Simulation summary

With PBEsol, we obtain for Sc$_{3}$Nb$_{4}$FeC$_{8}$ (R$\bar{3}$m, #166) a compression modulus of 245 GPa.